the aqueous cleavage of the Si-O bond of Si(NH2)(OH)2-OSiH3 (a cluster model of silicon oxynitride) by water (3 further explicit waters, in pure water, associative path) was studied in r²SCAN-D4/SMD//B3LYP-D4 (remark: this method missed its lab check; probably overstates the barrier, as another protonated group would leave first), where its overall free-energy barrier ΔG‡ (25 °C, largest climb from the reactants or any earlier minimum) equals 60.8 kJ mol⁻¹ and its per-bond log10 TST rate (rate in s⁻¹) in water alone at T = 25 °C equals 2.1.
Within PBE0-D3(BJ)/SMD//B3LYP-D4, the Si-Si bond-breaking attack of HF2⁻(aq) on the SiH2F-SiH3 cluster model of silicon (3 further explicit waters, etchant at 1 mol/L, an alternative to the lowest path found, associative path) (remark: this method missed its lab check; rough, as a constrained structure stands in for a saddle) is found to have an overall free-energy barrier ΔG‡ (25 °C, largest climb from the reactants or any earlier minimum) of 74.7 kJ mol⁻¹.
Within ωB97M-V/C-PCM//B3LYP-D4, the aqueous cleavage of the Si-O bond of Si(OSiH3)2F-OSiH3 (a cluster model of SiO2) by water (helped by H2SO4) (3 further explicit waters, etchant at 1 mol/L, its parts already together, an alternative to the lowest path found, associative path) (remark: this method missed its lab check) is found to have an overall free-energy barrier ΔG‡ (25 °C, largest climb from the reactants or any earlier minimum) of 76.9 kJ mol⁻¹.
the aqueous cleavage of the Ge-H bond of GeH2(SiH3)-H (a cluster model of SiGe) by OH⁻ (3 further explicit waters, etchant at 1 mol/L, an alternative to the lowest path found, direct path with no adduct) was studied in r²SCAN-D4/SMD//B3LYP-D4 (remark: this method missed its lab check; ωB97M-V's barriers for Ge and SiGe are far above those from measured etch rates), where its overall free-energy barrier ΔG‡ (25 °C, largest climb from the reactants or any earlier minimum) equals 120.0 kJ mol⁻¹.
Within LC-ωPBE-D3(BJ)/SMD//B3LYP-D4, the aqueous oxidation of the Si-Si bond of Si(SiH3)F2-SiH3 (a cluster model of silicon) by HOCl (3 further explicit waters, etchant at 1 mol/L, multistep oxidation) (remark: this method missed its lab check) is found to have an overall free-energy barrier ΔG‡ (25 °C, largest climb from the reactants or any earlier minimum) of 80.7 kJ mol⁻¹ and a log₁₀(k_TST/s⁻¹) per bond (25 °C, [etchant] = 1 M) of -1.3.
Si–N bond cleavage in Si(NH2)3-NHSi(CH3)3 (a cluster model of SiCN) by H3PO4 in aqueous solution (3 further explicit waters, etchant at 1 mol/L, associative path) was studied in LC-ωPBE-D3(BJ)/SMD//B3LYP-D4 (remark: this method missed its lab check; probably overstates the barrier, as another protonated group would leave first; ωB97M-V's Si-N barriers are far below those from measured etch rates), where its overall free-energy barrier ΔG‡ (25 °C, largest climb from the reactants or any earlier minimum) equals 55.8 kJ mol⁻¹ and its log₁₀(k_TST/s⁻¹) per bond (25 °C, [etchant] = 1 M) equals 3.0.
Within PBE0-D3(BJ)/SMD//B3LYP-D4, the oxidative reaction between the HO2⁻ ion and the Si–H bond of Si(SiH3)F2–H (a molecular model of silicon) in aqueous medium (3 further explicit waters, etchant at 1 mol/L, an alternative to the lowest path found, multistep oxidation) (remark: this method missed its lab check; rough, as a constrained structure stands in for a saddle) is found to have an overall free-energy barrier ΔG‡ (25 °C, largest climb from the reactants or any earlier minimum) of 51.0 kJ mol⁻¹.
the aqueous cleavage of the Si-O bond of Si(OSi(OH)3)(OH)2-OSi(OH)3 (a cluster model of SiO2) by water (3 further explicit waters, in pure water, associative path) was studied in ωB97M-V/C-PCM//B3LYP-D4 (remark: this method missed its lab check), where its overall free-energy barrier ΔG‡ (25 °C, largest climb from the reactants or any earlier minimum) equals 87.5 kJ mol⁻¹ and its per-bond log10 TST rate (rate in s⁻¹) in water alone at T = 25 °C equals -2.5.